DFT-r2SCAN predicts that antiperovskite Mn3PdN has a density of 7.52 g/cm³, an energy above competing phases of -31 meV/atom, a cohesive energy of 4.26 eV/atom and a states at Fermi level of 0.39 per eV per atom. DFT-r2SCAN predicts that CsBa2H2I3 (space group P4mm, No. 99) has a density of 4.57 g/cm³ and a cohesive energy of 3.13 eV/atom. r²SCAN+rVV10 predicts that RbMn2PSe (space group I4mm, No. 107) has a density of 4.28 g/cm³, an energy above competing phases of 13 meV/atom and a cohesive energy of 3.72 eV/atom. r²SCAN+rVV10 gives Ba3SbF4 (space group P-3m1, No. 164) a density of 5.11 g/cm³, a cohesive energy of 4.93 eV/atom and a states at Fermi level of 0.257 per eV per atom. r²SCAN+rVV10 predicts that Na2P2O3S3 (space group P1) has a density of 2.18 g/cm³, an energy above competing phases of 51 meV/atom and a cohesive energy of 4.23 eV/atom. DFT-PBEsol predicts that TaIr2Zn intermetallic (space group I4/mmm, No. 139) has a density of 17.89 g/cm³ and a states at Fermi level of 0.28 per eV per atom. r²SCAN+rVV10 predicts that Pb7O(BO3)(CO3)3(OH)3 (space group P63mc) has a density of 7.17 g/cm³, an energy above competing phases of -2 meV/atom and a cohesive energy of 4.97 eV/atom. DFT-r2SCAN gives KZn2(BO3)Br2 (space group R32, No. 155) a density of 3.19 g/cm³, an energy above competing phases of -10 meV/atom and a cohesive energy of 4.28 eV/atom. DFT-r2SCAN gives KIr2P2 (space group I4/mmm) a density of 7.96 g/cm³, an energy above competing phases of -86 meV/atom, a cohesive energy of 5.12 eV/atom and a states at Fermi level of 0.22 per eV per atom. r²SCAN+rVV10 predicts that TiTaTe4 (titanium tantalum telluride) (space group P2/m, No. 10) has a density of 7.46 g/cm³, an energy above competing phases of 16 meV/atom, a cohesive energy of 4.49 eV/atom and a states at Fermi level of 0.54 per eV per atom. Experimentally, YAl3 (hexagonal, high-temperature) has a density of 3.6 g/cm³. DFT-r2SCAN gives L12 YAl3 (space group Pm-3m, No. 221) a density of 3.69 g/cm³, an energy above competing phases of 29 meV/atom, a cohesive energy of 4.16 eV/atom and a states at Fermi level of 0.27 per eV per atom. r²SCAN+rVV10 gives CuHfTaS5 (copper hafnium tantalum sulfide) (space group Cmc2_1, No. 36) a density of 5.72 g/cm³, an energy above competing phases of 51 meV/atom and a cohesive energy of 5.52 eV/atom.